La2MnZnN (P4/mmm, No. 123), neutral V_La, 30-atom simulation cell by DFT (PBEsol) -> density of states within about 0.4 eV of the Fermi energy 0.726 states/eV per atom, total spin magnetic moment of the cell 0.000 μB, highest spin moment of any atom 2.356 μB
Co5Te6 (R-3, No. 148) by SG4 -> density of states within about 0.4 eV of the Fermi energy 0.830 states/eV per atom
YbOs2 (P63/mmc, No. 194), neutral V_Os (12-fold site), 36-atom simulation cell by DFT (PBEsol) -> density of states within about 0.4 eV of the Fermi energy 3.034 states/eV per atom
SrMg2Rh2 (I4/mmm, No. 139), Pb_Mg, site fraction 1/10 by r²SCAN+rVV10 -> density of states within about 0.4 eV of the Fermi energy 0.386 states/eV per atom
La2Ag3CuAl4 (P-4m2, No. 115), neutral Cu_Ag (4-fold site), 40-atom simulation cell by r²SCAN+SOC -> density of states within about 0.4 eV of the Fermi energy 0.589 states/eV per atom
Sr3LaMgIn3 (R3m, No. 160) by mBEEF -> density of states within about 0.4 eV of the Fermi energy 0.636 states/eV per atom
LaRuSi2 (P21/m, No. 11), Au_Ru, site fraction 1/8 by HSE12s -> density of states within about 0.4 eV of the Fermi energy 0.292 states/eV per atom
Ir3Si (I4/mcm, No. 140) by r²SCAN+SOC -> density of states within about 0.4 eV of the Fermi energy 0.545 states/eV per atom
NiCu4 (I4/mmm, No. 139), neutral Cu_Ni, 25-atom simulation cell by DFT (r2SCAN) -> density of states within about 0.4 eV of the Fermi energy 0.502 states/eV per atom
La2Ni2GeSi (P4mm, No. 99) by DFT (r2SCAN) -> density of states within about 0.4 eV of the Fermi energy 0.727 states/eV per atom
La4As2SbBi (P2/m, No. 10) by DFT (PBEsol) (remark: doubtful: the average over energy may be far from the value at the Fermi level itself, and can even change the other way) -> density of states within about 0.4 eV of the Fermi energy 0.230 states/eV per atom
Zr4FeGa (P4/mcc, No. 124) by N12 -> density of states within about 0.4 eV of the Fermi energy 1.226 states/eV per atom
Sr2Rh5Zn5 (Pmmm), Eu substituting for Sr (next to 12 Rh and 6 Zn), 1 in 4 by DFT (r2SCAN) -> density of states within about 0.4 eV of the Fermi energy 0.776 states/eV per atom, near-E_F spin polarization 30.59 %, total spin magnetic moment of the cell 6.732 μB, highest spin moment of any atom 6.727 μB
IrSn4 (C2/m, No. 12), neutral H_i, 30-atom simulation cell by hybrid DFT (HSE06) -> density of states within about 0.4 eV of the Fermi energy 0.266 states/eV per atom
Fe3Al (triiron aluminide) (P4/mmm, No. 123), Ni_Fe (next to 2 Al and 12 Fe), site fraction 1/24 by DFT (r2SCAN) -> density of states within about 0.4 eV of the Fermi energy 0.540 states/eV per atom, near-E_F spin polarization -36.91 %, total spin magnetic moment of the cell 58.21 μB, highest spin moment of any atom 2.775 μB
rock-salt titanium carbide, Re_Ti, doped with 3.7% rhenium by DFT (r2SCAN) -> density of states within about 0.4 eV of the Fermi energy 0.193 states/eV per atom
Ca3PtGa3Sn2 (P31m), neutral Sn-on-Ga antisite, 27-atom cell by r²SCAN+SOC -> density of states within about 0.4 eV of the Fermi energy 0.261 states/eV per atom
BaTaRuAs2 (I-4m2), Sb substituting for As, 1 in 10 by MS0 -> density of states within about 0.4 eV of the Fermi energy 0.484 states/eV per atom
Ti2Rh (I4/mmm, No. 139), Ca_Rh, doped with 11.1% calcium by DFT (r2SCAN) -> density of states within about 0.4 eV of the Fermi energy 0.733 states/eV per atom
Zr5Si2As (Fmmm), neutral As vacancy, 32-atom cell by hybrid DFT (HSE06) -> density of states within about 0.4 eV of the Fermi energy 0.702 states/eV per atom
Ba2Au7Sn (P-4m2, No. 115), Zn_Sn, site fraction 1/4 by DFT (PBEsol) -> density of states within about 0.4 eV of the Fermi energy 0.365 states/eV per atom
La4Te3S (R-3m, No. 166) by DFT (r2SCAN) -> density of states within about 0.4 eV of the Fermi energy 0.616 states/eV per atom
MnNi3Te2Se2 (Cmm2, No. 35) by MS1 -> density of states within about 0.4 eV of the Fermi energy 0.606 states/eV per atom
Cs2Mo3As3 (P-6m2, No. 187), Ge_As (site 2 of 2), site fraction 1/12 by r²SCAN+SOC -> density of states within about 0.4 eV of the Fermi energy 0.503 states/eV per atom
La3Co2Ge4 (C2/m, No. 12) by DFT (r2SCAN) -> density of states within about 0.4 eV of the Fermi energy 0.595 states/eV per atom
Ti6V2CN3 (Cm, No. 8) by hybrid DFT (HSE06) -> density of states within about 0.4 eV of the Fermi energy 0.442 states/eV per atom
AgTeCl6 (Fm-3m) by r²SCAN-L -> density of states within about 0.4 eV of the Fermi energy 0.158 states/eV per atom
BaRh6Ge4 (P-6m2, No. 187), neutral V_Rh (12-fold site), 33-atom simulation cell by SOGGA -> density of states within about 0.4 eV of the Fermi energy 0.424 states/eV per atom
Sr3Sn4Sb (I4/mcm, No. 140) by HSEsol -> density of states within about 0.4 eV of the Fermi energy 0.431 states/eV per atom
W4Mo2C3 (Cm), neutral Mo-on-W antisite (site 3 of 3), 27-atom cell by HSE12s -> density of states within about 0.4 eV of the Fermi energy 0.482 states/eV per atom
SrCaPd4In2 (P-6m2, No. 187), neutral Ca_Sr, 32-atom simulation cell by DFT (r2SCAN) -> density of states within about 0.4 eV of the Fermi energy 0.442 states/eV per atom
CaIrAl4Si2 (P4/mmm, No. 123), neutral Si_Al, 32-atom simulation cell by DFT (r2SCAN) -> density of states within about 0.4 eV of the Fermi energy 0.208 states/eV per atom